According to r²SCAN, Rh self-diffusion along the Σ7 (321)[-111] symmetric tilt grain boundary in fcc Rh (remark: this method missed its lab check) has an activation energy for diffusion along [-111] (including any defect formation energy) of 1.60 eV, an activation energy for diffusion along [1-45] (including any defect formation energy) of 1.94 eV and an activation energy difference relative to bulk diffusion, along the easiest direction of -2.10 eV. At the r²SCAN level, Cu self-diffusion (bulk) (remark: this method missed its lab check) shows a Q (formation + migration) of 1.96 eV.